{"formula": "tetragonal Rb4Li4Te3Se", "sg": "No. 107", "xc": "GGA-PBEsol", "formation energy [eV atom⁻¹]": -1.09}
{"formula": "monoclinic BaSrCaS3", "sg": "No. 12", "xc": "HISS", "B_0 [GPa]": 53}